Calculated properties

optB88-vdW//r²SCAN+rVV10 run on a-Si₃N₄ slab terminated by NH₂ (4.3 nm⁻²) and NH (4.3 nm⁻²), bis(tert-butylimido)bis(dimethylamido)molybdenum adsorbed on a full inhibitor layer of acetylacetone (enol) (bound by Hacac + NH2* → C5H7O2* + NH3; 3.4 per nm²), less one molecule per cell,, supercell area of 1.16 nm² (remark: not checked against measurements; crowded by its periodic images; one patch of a glass that a learned potential made; the slab has a lower form) finished: adsorption energy for molecular (undissociated) adsorption, negative if favorable = -1.22 eV
rev-vdW-DF2//r²SCAN+rVV10 run on OH-terminated amorphous SiO₂ (4.1 OH nm⁻²), (cyclopentadienyl)trimethoxohafnium adsorbed on a full inhibitor layer of acetic acid (bound by AcOH + OH* → C2H3O2* + H2O; 3.4 per nm²), less one molecule per cell,, supercell area of 1.45 nm² (remark: not checked against measurements; one patch of a glass that a learned potential made; the slab has a lower form) finished: adsorption energy for molecular (undissociated) adsorption, negative if favorable = -0.90 eV